First-principles data

Formula  Space group  Method  Total magnetic moment per atom [Bohr magnetons per atom]
cubic Sc₁₂Fe₆In  Im3̄  r²SCAN  0.43
BiCoVO5  P-1  r2SCAN+U  0.00
hexagonal TiNiAs  P6̄2m  r²SCAN  0.00
trigonal CsW₃Cl₉  P3̄  r2SCAN+U+rVV10  0.00
rhombohedral Ti₂Co₃Ga₂  R3̄m  r²SCAN  0.00
Ni4Mo4O17(O2)  P1  r2SCAN+U  0.00
cubic Fe₉Rh₇  Pm3̄m  r²SCAN  2.25
hexagonal Eu₃WO₆(BO₃)  P6₃  r²SCAN  1.29